First-principles data

At the r2SCAN+U level, LiMoSiO4 in Cmcm, No. 63 shows a largest spin magnetic moment in an atom-centered sphere of 1.74 μ_B and a total energy of the lowest non-AM ordering minus that of the lowest AM ordering of -0.7 meV per magnetic atom.
At the r2SCAN level, VMnAl in P3m1, No. 156 shows a largest spin magnetic moment in an atom-centered sphere of 2.89 μ_B.
At the r2SCAN+rVV10 level, Pd2VSe3 in P2_1/m, No. 11 shows a largest spin magnetic moment in an atom-centered sphere of 0.52 μ_B.
According to r2SCAN+U, TiTa2O6 in C2/m has a largest spin magnetic moment in an atom-centered sphere of 0.66 μ_B.